Calculated properties

Calculations on Sn2Si3 (space group Imm2) (+2.25% shear strain between [100] and [001]) with r2SCAN meta-GGA yield a calculated band-gap energy of 0.00 eV.